With DFT (PBEsol), we obtain for Zn<sub>3</sub>GaFeO<sub>6</sub> (R3m, no. 160) a ρ<sub>calc</sub> of 5.816 g/cm^3, an average distance from each atom to its closest neighbor of 1.940 Å, an a of 3.166 Å, a c of 41.21 Å and an average distance from the Ga site to its 6 nearest neighbors of 2.064 Å.